Computed values

Formula & Symmetry & System & Functional & Remark & EA [eV] & observed \\
\hline
Li2CdZnP2 & R3m & (11-20) surface, 8.4 Å film & WC & - & 2.82 & - \\
PtNa2H6 & Fm-3m, #225 & (110)-oriented surface, 7.7 Å thin film & LDA & - & 2.79 & - \\
BiSb3Te6 & - & neutral vacant tellurium site (site 6 of 6) in a sheet, supercell of 20 atoms & PBE+D3 & doubtful & 4.34 & - \\
chalcopyrite copper gallium selenide & - & (110)-oriented surface, 5.9 Å thin film & PBE & - & 4.68 & CuGaSe2 (I-42d): electron affinity = 4 eV \\
cubic K2PtBr6 & Fm-3m & (111) surface, 12.2 Å film & PBE & - & 4.90 & - \\
gallium niobate & I-4m2, #119 & (100)-oriented surface, 7.6 Å thin film & PBEsol & - & 4.24 & - \\
TiHf3SSe7 & Cm, #8 & ultrathin sheet, N = 2 layers & PW91 & - & 5.31 & - \\
TiHfSi2Te8 & - & ultrathin sheet & PBEsol0 & - & 3.62 & - \\
rhombohedral Sb2Te3 & R-3m & sheet, 3 layers & r2SCAN & - & 4.25 & - \\
antimony tribromide & C2/m, #12 & ultrathin sheet, N = 4 layers & optB88-vdW & - & 4.46 & - \\
Sn2TiZrS8 & - & ultrathin sheet & HSE06 & - & 6.15 & - \\
titania & Pnma, #62 & (001)-oriented surface, 13.5 Å thin film & WC & - & 3.80 & TiO2 (rutile, P42/mnm): electron affinity = 3.9 eV (approximate) \\